Cu9Mn3Sc2As7 (space group P-6)
functional: r²SCAN
incompressibility: 108 GPa

anti-CdI2-type tantalum hemicarbide
functional: r²SCAN
incompressibility: 273 GPa

Mo2N (space group I41/amd)
functional: r²SCAN
incompressibility: 320 GPa
experiment: Mo2N (phase not stated): bulk modulus 301 GPa

In4GeSb2Te (space group I-42m)
functional: r²SCAN
incompressibility: 43 GPa

chalcopyrite silver indium selenide (space group I-42d)
functional: r²SCAN+rVV10
incompressibility: 54 GPa
experiment: bulk modulus 42 GPa (chalcopyrite)

Nd3P2Te (space group P-3m1)
functional: r²SCAN
incompressibility: 75 GPa

ScNi4Au (space group F-43m)
functional: r²SCAN
incompressibility: 167 GPa

AlFe10B3 (space group Fm-3m)
functional: r²SCAN
incompressibility: 187 GPa